{"compound": "o-HfO2", "space_group": "Pca21", "system": "complex of tantalum replacing hafnium and magnesium replacing hafnium, charge 0, spin 1/2, about C1 symmetry, nucleus: O with 1 Mg at 2.10 Å and 2 Hf at 2.24 Å, with the most spin", "method": "r2SCAN on HSE06 geometries", "remark": "this charge is never the stable one; the electron may be partly the host's own; in a test radical the isotropic part was over 25% off the all-electron value", "isotropic hyperfine interaction with the oxygen-17 nucleus [MHz]": -93.8, "axial component of the ¹⁷O hyperfine tensor, (A∥ − A_iso)/2 [MHz]": -116}
{"compound": "α-Al2O3", "system": "complex of an oxygen vacancy defect and hafnium replacing aluminum, charge 0, spin 1/2, about C1 symmetry, nucleus: O with 4 Al at 1.84 to 1.98 Å, 3.15 Å from the atom with the most spin", "method": "DD-PBE0 on HSE06 geometries", "isotropic hyperfine interaction with the oxygen-17 nucleus [MHz]": -23.7, "axial component of the ¹⁷O hyperfine tensor, (A∥ − A_iso)/2 [MHz]": -3.41, "CQ(¹⁷O) [MHz]": 2.14, "N↑ − N↓ in the atom's Voronoi cell [electrons]": 0.029}
{"compound": "MgO", "system": "complex of a magnesium vacancy defect and scandium replacing magnesium, charge 0, spin 1/2, about Cs symmetry, nucleus: O with 5 Mg at 2.14 to 2.22 Å, with the most spin", "method": "DFT-HSE06", "remark": "HSE06, which gave the structure, may spread the hole too far", "isotropic hyperfine interaction with the oxygen-17 nucleus [MHz]": -46.9, "axial component of the ¹⁷O hyperfine tensor, (A∥ − A_iso)/2 [MHz]": -115, "CQ(¹⁷O) [MHz]": -14.5, "η": 0.00, "N↑ − N↓ in the atom's Voronoi cell [electrons]": 0.778, "site-projected net spin of s character (PAW sphere) [electrons]": 0.012}
{"compound": "monoclinic ZrO2", "space_group": "P21/c", "system": "Ge on Zr's site next to interstitial F, charge 0, spin 1/2, about C1 symmetry, nucleus: O with 3 Zr at 2.04 to 2.11 Å, 4.58 Å from the atom with the most spin", "method": "r2SCAN on HSE06 geometries", "remark": "a lower, rearranged state exists; in a test radical the isotropic part was over 25% off the all-electron value", "isotropic hyperfine interaction with the oxygen-17 nucleus [MHz]": -6.32, "axial component of the ¹⁷O hyperfine tensor, (A∥ − A_iso)/2 [MHz]": -3.98}
{"compound": "hafnon (HfSiO4)", "system": "complex of a hydrogen interstitial and phosphorus replacing silicon, charge -1, spin 1/2, about C1 symmetry, nucleus: O with 1 P at 1.73 Å and 2 Hf at 2.09 to 2.12 Å, 1.73 Å from the atom with the most spin", "method": "PBEsol on HSE06 geometries", "remark": "this charge is never the stable one", "isotropic hyperfine interaction with the oxygen-17 nucleus [MHz]": -65.9, "axial component of the ¹⁷O hyperfine tensor, (A∥ − A_iso)/2 [MHz]": -11.7, "N↑ − N↓ in the atom's Voronoi cell [electrons]": 0.085}
{"compound": "HfZrO4", "space_group": "Pc", "system": "complex of nitrogen replacing oxygen and nitrogen replacing oxygen, polar orthorhombic phase, Hf and Zr in alternate (001) planes, charge -1, spin 1/2, on the O site with 2 Hf and 1 Zr at a mean 2.11 Å and the O site with 2 Hf and 2 Zr at a mean 2.19 Å, about C1 symmetry, nucleus: O with 2 Hf at 2.04 to 2.16 Å and 1 Zr at 2.15 Å, 2.68 Å from the atom with the most spin", "method": "DD-PBE0 on HSE06 geometries", "remark": "this charge is never the stable one", "isotropic hyperfine interaction with the oxygen-17 nucleus [MHz]": -13.7, "axial component of the ¹⁷O hyperfine tensor, (A∥ − A_iso)/2 [MHz]": -7.28, "CQ(¹⁷O) [MHz]": 1.66, "N↑ − N↓ in the atom's Voronoi cell [electrons]": 0.043}
{"compound": "α-quartz SiO2", "space_group": "P3221", "system": "complex of sulfur replacing oxygen and boron replacing silicon, charge +2, spin 1/2, about C1 symmetry, nucleus: O with 2 Si at 1.62 Å, 2.83 Å from the atom with the most spin", "method": "DFT-HSE06", "isotropic hyperfine interaction with the oxygen-17 nucleus [MHz]": -14.9, "axial component of the ¹⁷O hyperfine tensor, (A∥ − A_iso)/2 [MHz]": -4.69, "CQ(¹⁷O) [MHz]": -5.18, "η": 0.29, "N↑ − N↓ in the atom's Voronoi cell [electrons]": 0.031, "site-projected net spin of s character (PAW sphere) [electrons]": 0.002}
{"compound": "bixbyite In2O3", "space_group": "Ia-3", "system": "cadmium replacing indium, charge +1, spin 1, on the In site with 6 O at a mean 2.19 Å, about C2 symmetry, nucleus: O with 1 Cd at 2.15 Å and 3 In at 2.18 to 2.21 Å, 2.84 Å from the atom with the most spin, mean of 2 alike", "method": "DFT-HSE06", "remark": "a lower, rearranged state exists", "isotropic hyperfine interaction with the oxygen-17 nucleus [MHz]": -6.76, "axial component of the ¹⁷O hyperfine tensor, (A∥ − A_iso)/2 [MHz]": -8.68, "CQ(¹⁷O) [MHz]": -2.24, "η": 0.51, "N↑ − N↓ in the atom's Voronoi cell [electrons]": 0.103, "site-projected net spin of s character (PAW sphere) [electrons]": 0.003}